compound & space group & case & method & remark & result \\
\hline
SrPd2In & P63/mmc & (11-20) surface, 9.2 Å film & GGA-PBEsol & doubtful & density of states within about 0.2 eV of the Fermi energy 0.403 states/eV per atom \\
Ag$_2$CuIn$_4$(110) surface & C2/m & 12.2 Å slab & HSE & doubtful & density of states within about 0.2 eV of the Fermi energy 0.363 states/eV per atom \\
FeCo$_5$ & P4/mmm & - & PBEsol+SOC & - & density of states within about 0.2 eV of the Fermi energy 1.061 states/eV per atom; largest local spin magnetic moment μ$_{spin}$ 2.420 μB; maximum absolute site-resolved orbital moment m$_{orb}$ 0.074 μB \\
PtGaSi & P4/nmm & - & DFT-LDA & - & density of states within about 0.2 eV of the Fermi energy 0.335 states/eV per atom \\
MgIrAgIn(110) surface & F$\bar{4}$3m & 9.1 Å slab & HSE & - & density of states within about 0.2 eV of the Fermi energy 0.310 states/eV per atom \\
Pt$_2$PdB(100) surface & Cmcm & 6.7 Å slab & HSE12s & doubtful & density of states within about 0.2 eV of the Fermi energy 0.289 states/eV per atom \\
Fe$_5$Al$_6$(001) surface & Immm & 11.8 Å slab & GGA-PBEsol & - & density of states within about 0.2 eV of the Fermi energy 0.801 states/eV per atom; spin polarization near the Fermi level -40.75 %; largest local spin magnetic moment μ$_{spin}$ 1.987 μB \\
MoCr4 & I4/m & (110) surface, 9.1 Å film & DFT-LDA & - & density of states within about 0.2 eV of the Fermi energy 0.803 states/eV per atom \\
indium (In) & P4$_1$32 & (001) slab, 6.0 Å slab & r2SCAN+rVV10 & doubtful & density of states within about 0.2 eV of the Fermi energy 0.406 states/eV per atom \\
FeCo$_4$Ga$_5$ & P4/mmm & - & WC & - & density of states within about 0.2 eV of the Fermi energy 0.585 states/eV per atom; spin polarization near the Fermi level -7.80 %; largest local spin magnetic moment μ$_{spin}$ 0.130 μB \\
V2Pt & Fmmm & - & GGA-PBEsol & doubtful: it relaxed to a cell whose proportions differ from the given one's by over 8% & density of states within about 0.2 eV of the Fermi energy 1.183 states/eV per atom; average band velocity magnitude at E$_F$ 2.871 10⁵ m/s \\
TiNbMo$_4$ & Cmmm & - & DFT-LDA & - & density of states within about 0.2 eV of the Fermi energy 0.587 states/eV per atom \\
Fe2Pt2Ni5 & C2/m & (001) surface, 12.5 Å film & HSE & - & density of states within about 0.2 eV of the Fermi energy 0.363 states/eV per atom; spin polarization near the Fermi level -33.97 %; largest local spin magnetic moment μ$_{spin}$ 3.535 μB \\
iron (Fe) & R$\bar{3}$m & (0001) slab, 13.5 Å slab & r²SCAN & - & density of states within about 0.2 eV of the Fermi energy 1.372 states/eV per atom \\
FePt3Ga & C2/c & - & HSE & - & density of states within about 0.2 eV of the Fermi energy 0.288 states/eV per atom; spin polarization near the Fermi level -22.51 %; largest local spin magnetic moment μ$_{spin}$ 3.682 μB \\
Y$_5$Ru$_4$Ni(101) surface & P4/mmm & 9.9 Å slab & DFT-LDA & - & density of states within about 0.2 eV of the Fermi energy 0.820 states/eV per atom \\